First-principles data

Compound; Functional; Adatom–Co bond length (shortest) at the most stable site [Å]; Height h at the preferred adsorption site, above the top atom of the clean surface [Å]; Bader charge in the ground-state adsorption site [e]; Unsigned Hirshfeld spin moment of the adatom in its ground-state adsorption site [Bohr magnetons]
homoepitaxial Co adatom on Co(10-10); RPBE; 2.31; 1.28; 0.05; 2.14